{"formula": "Nb2O5", "sg": "P2/m", "xc": "PBE", "remark": "doubtful: it includes the strain energy of another functional's geometry", "energy of formation [eV per atom]": -2.67, "observed": "formation enthalpy -454 kcal/mol (high-temperature form, 298 K)"}
{"formula": "monoclinic SnHfSr2N4", "sg": "C2/m", "xc": "SevenNet-l3i5 (machine-learned potential)", "energy of formation [eV per atom]": -0.85}
{"formula": "PbZrO3", "sg": "P4mm", "xc": "r2SCAN", "remark": "doubtful: it includes the strain energy of another functional's geometry", "energy of formation [eV per atom]": -2.71}
{"formula": "KAlF4", "sg": "I-4m2", "xc": "r2SCAN", "remark": "doubtful: it includes the strain energy of another functional's geometry", "energy of formation [eV per atom]": -3.51}
{"formula": "monoclinic Sn6Cu5Pt", "sg": "C2/m", "xc": "MACE-MPA-0 (machine-learned potential)", "energy of formation [eV per atom]": -0.12}
{"formula": "trigonal MoNb5C3N3", "sg": "P3m1", "xc": "r2SCAN", "energy of formation [eV per atom]": -0.81}
{"formula": "trigonal Sc3YLa2O9", "sg": "P-3m1", "xc": "MACE-MPA-0 (machine-learned potential)", "energy of formation [eV per atom]": -3.41}
{"formula": "monoclinic YSc2N3", "sg": "C2/m", "xc": "PBEsol", "remark": "doubtful: it includes the strain energy of another functional's geometry", "energy of formation [eV per atom]": -1.95}
{"formula": "TiPtAl2", "sg": "Pmc21", "xc": "PBEsol", "energy of formation [eV per atom]": -0.61}
{"formula": "tetragonal GeBiSbSe4", "sg": "I-4m2", "xc": "PBEsol", "energy of formation [eV per atom]": -0.20}
{"formula": "ReNiP", "sg": "F-43m", "xc": "MACE-MPA-0 (machine-learned potential)", "energy of formation [eV per atom]": 0.58}
{"formula": "Ge2ZrNbO6", "sg": "P4/mmm", "xc": "PBE", "remark": "doubtful: it includes the strain energy of another functional's geometry", "energy of formation [eV per atom]": -2.04}
{"formula": "Li2MgI4", "sg": "P-42m", "xc": "LAK", "remark": "doubtful: it includes the strain energy of another functional's geometry", "energy of formation [eV per atom]": -1.43}
{"formula": "orthorhombic NbPb2ScO6", "sg": "Pmm2", "xc": "r2SCAN", "energy of formation [eV per atom]": -2.55}
{"formula": "Sn3SSe5", "sg": "P3m1", "xc": "r2SCAN", "remark": "doubtful: it includes the strain energy of another functional's geometry", "energy of formation [eV per atom]": -0.42}
{"formula": "AlTaW2Mo4", "sg": "R-3m", "xc": "PBE", "remark": "doubtful: it includes the strain energy of another functional's geometry", "energy of formation [eV per atom]": -0.05}
{"formula": "hexagonal NbBiAs2Cl2", "sg": "P-6m2", "xc": "optB88-vdW", "energy of formation [eV per atom]": -0.27}
{"formula": "ZrSi5C4Ge2", "sg": "R3", "xc": "PBEsol", "energy of formation [eV per atom]": 0.05}
{"formula": "rhombohedral MoNb2TaC3", "sg": "R3m", "xc": "r2SCAN+SOC", "remark": "doubtful: it includes the strain energy of another functional's geometry", "energy of formation [eV per atom]": -0.60}
{"formula": "orthorhombic Zn2CdMgO4", "sg": "Imm2", "xc": "LDA", "remark": "doubtful: the cells may differ in a second way, such as a distortion that only some of them made, so their differences needn't come from the stated change", "energy of formation [eV per atom]": -1.84}
{"formula": "LaTiAl2O6", "sg": "P-3m1", "xc": "PBE", "energy of formation [eV per atom]": -2.87}
{"formula": "tetragonal CdPd5Se", "sg": "P4/mmm", "xc": "PBE", "remark": "doubtful: it includes the strain energy of another functional's geometry", "energy of formation [eV per atom]": -0.26}
{"formula": "trigonal Sc2Ge2S5", "sg": "P-3m1", "xc": "rev-vdW-DF2", "energy of formation [eV per atom]": -1.28}
{"formula": "tetragonal IrWO4", "sg": "P-42_1m", "xc": "revTPSS", "remark": "doubtful: it includes the strain energy of another functional's geometry", "energy of formation [eV per atom]": -1.21}
{"formula": "LuScTi2O7", "sg": "C2/c", "xc": "r2SCAN", "energy of formation [eV per atom]": -3.61}
{"formula": "SnC2O6", "sg": "C222", "xc": "r2SCAN", "remark": "doubtful: it includes the strain energy of another functional's geometry", "energy of formation [eV per atom]": -0.91}
{"formula": "Hf3TiO8", "sg": "Cmmm", "xc": "PBE", "energy of formation [eV per atom]": -3.21}
{"formula": "tetragonal Hg3W", "sg": "I4/mmm", "xc": "PBE", "energy of formation [eV per atom]": 0.94}
{"formula": "hexagonal In2SeS", "sg": "P6_3mc", "xc": "PBE+D3", "energy of formation [eV per atom]": -0.58}
{"formula": "tetragonal Zn3Mg2O5", "sg": "I-4m2", "xc": "MACE-MPA-0+D3(BJ) (machine-learned potential)", "energy of formation [eV per atom]": -2.08}
{"formula": "trigonal BAl2As2Sb", "sg": "P3m1", "xc": "PET-OMat-S (machine-learned potential)", "energy of formation [eV per atom]": 0.08}
{"formula": "Cu4Mg4AsP3", "sg": "P-43m", "xc": "MACE-MPA-0 (machine-learned potential)", "energy of formation [eV per atom]": -0.34}